compound, symmetry, theory, R(589 nm) [%], optical constant n at 589 nm, absorption index k at 589 nm, optical constant n at 193 nm, absorption index k at 193 nm
HfAuGeSi, P4/nmm, MN15-L, 58.32, 3.106, 3.598, 1.422, 2.439